At the DFT (PBEsol) level, Ag2CuTaTe4 (P-42m, no. 111) shows an orientationally averaged electronic relative permittivity εr,∞ of 8.261 and a mean long-wavelength refractive index of 2.874.